Compound, Case, Functional, Remark, (1-/3-) thermodynamic transition level above the valence band edge [eV]
alpha-quartz GeO2, H(i)–V(Ge) pair, r²SCAN, v_Ge–H_i(-3) may not be converged; v_Ge–H_i can rearrange into a lower defect, 3.15